DFT results

Fe14GaGe (Cmmm), neutral Fe vacancy (site 2 of 6), 32-atom cell by r²SCAN+rVV10 -> electronic density of states near the Fermi level (within about 0.4 eV) 0.597 states/eV per atom, electron spin polarization in an energy window around EF -41.67 %, net μ_spin per cell 70.86 Bohr magnetons, largest atomic spin magnetic moment 2.952 Bohr magnetons